## rhombohedral Li2TaNbO6 (lithium tantalum niobium oxide) (space group R3, No. 146)
DFT (r2SCAN) results
G_Hill: 79.39 GPa
Young's modulus E in the Hill approximation: 196.6 GPa
mixing enthalpy with respect to R3c LiTaO3 and R3c LiNbO3: 1.968 meV/atom
ν_VRH: 0.238
polycrystalline longitudinal sound velocity: 6.183 km s⁻¹
shear sound speed (polycrystalline): 3.624 km s⁻¹

## TaNb3 (space group Fm-3m), (110) surface, 7.0 Å film
WC results
remark: doubtful: it includes the strain energy of another functional's geometry
surface energy per unit area: 2.47 J/m²

## Nb-Zn compound NbZn3, thin film exposing the (111) face, t ≈ 9 Å, outermost Zn atoms replaced with Cd
DFT (PBE) results
work function: 4.28 eV

## orthorhombic Ta2NbGe6 (tantalum niobium germanide) (space group C222, No. 21), (001) face, 20.3-Å-thick slab
vdW-DF-cx results
remark: doubtful: it includes the strain energy of another functional's geometry
surface energy per unit area: 2.07 J/m²

## (10-10) layered hexagonal AlN surface (space group P63/mmc, No. 194), 11.4-Å-thick slab
PBEsol+D3(BJ) results
remark: doubtful: it includes the strain energy of another functional's geometry
surface energy per unit area: 2.46 J/m²

## Al8Te4SeS3, neutral aluminum-site vacancy (VAl) (site 3 of 4) in a sheet, relative to the pure elements, supercell of 32 atoms
DFT (PBEsol) results
ΔEf: 1.06 eV

## monoclinic Na2Cu2TeO6 (space group C2/m, No. 12)
DFT (r2SCAN) results
computed largest gap near EF: 1.609 eV
computed highest occupied to lowest unoccupied eigenvalue gap: 1.609 eV

## Pt2Pd3 (space group Immm), (001) surface, 20.9 Å film
DFT (PBE) results
work function: 4.90 eV